Calculated properties

Within vdW-DF3-opt1, Hg3La2Sr (space group P4/mmm) (shear strain of +4.5% between the [100] and [001] directions) is found to have a DOS near E_F (about ±0.2 eV) of 1.010 states/eV per atom, an E_strained − E_unstrained of 4.609 meV/atom and a shearing stress (τ) of 1.121 GPa.